DFT results

Calculations on CeBi₂Cu₂O₄S₂ (I4/mmm) with r²SCAN yield a resistivity times mean free path along worst axis of 651 ×10⁻¹⁶ Ω m² and a spin polarisation of current of 93 %.